Calculated properties

* BaAuCu (P6̄m2): vdW-DF2 (remark: without LO-TO splitting) highest-frequency Γ mode without LO–TO splitting 111 cm⁻¹
* AgTlInAlF6 (F-43m): PET-MAD-S 1.6 (machine-learned potential) Γ-point frequency of the computational cell's topmost phonon branch 561.1 cm⁻¹